Compound & Symmetry & Case & Functional & Density of states within about 0.2 eV of the Fermi energy [states/eV per atom] \\
\hline
ZrHfSe2Te2 & P2/m & two-dimensional structure, 2 layers & PBE+D3(BJ) & 0.194 \\